According to PET-OMat-S (machine-learned potential), Cd2STe (P3m1) has a bulk modulus of 42 GPa.
According to PBEsol, Mn2ZnAl (P4/mmm) has a bulk modulus of 133 GPa.
According to MACE-MPA-0 (machine-learned potential), Al2ScGaN4 (Cm) has a bulk modulus of 218 GPa.
At the PET-OMat-S (machine-learned potential) level, Hf3Zr2N5 (R-3m) shows a bulk modulus of 243 GPa.